Cu2HgGeSeS3 in #8; r2SCAN; volume: 21 Å³/atom
(7 1 -1)-oriented HfZr4O surface in #15; r2SCAN; WF: 3.3 eV
Ti2GaGe3 in #38; r2SCAN; volume: 16 Å³/atom
Hg11Cd12CoO24 in C2/m; HSE06; computed VBM–CBM gap: 2.0 eV